Computed values

At the DFT (LDA) level, Ir_Ru in TaRuRh2 [P4/mmm] (1 out of 8) shows a DOS near E_F (about ±0.4 eV) of 0.760 states/eV per atom.